We ran r2SCAN on tetragonal Cr-Fe-Ni compound CrFeNi6 (space group P4/mmm) and found that its logarithmic volume derivative of the magnetic moment is 1.16 and its K is 193 GPa. We ran r²SCAN+U on NaBa2Ni3O6 (space group C2/m) and found that its N_V (300 K) is 6.9e+20 cm^-3, its splitting between the top valence band and the next same-spin band is 0.01 eV and its separation of the valence-band edges of the two spin channels is 0.17 eV. We ran r²SCAN+rVV10 on orthorhombic potassium copper zirconium telluride (K2Cu2ZrTe4) (space group C222) and found that its b-axis hole mass m_h,b is 0.40 mₑ, its a-axis hole effective mass is 0.95 mₑ and its effective mass of holes in the c direction is 1.1 mₑ. When tetragonal La-Mg-Ag compound La4MgAg (space group P4/mmm) is calculated with r2SCAN, the shortest La–Ag bond length is 3.30 angstrom and the shortest La–Mg bond length is 3.43 angstrom.